Q: What does r2SCAN+U give for Cu3O4 (space group P21/c)?
A: The density is 6.01 g/cm³ and the energy above competing phases is 79 meV/atom.